First-principles data

LDA (VWN) predicts that MgZnO2 in P3m1 has a theoretical band gap of 1.67 eV. In experiments on Mg0.5Zn0.5O (alloy), the band gap is 4.5 eV (film, metastable solid solution).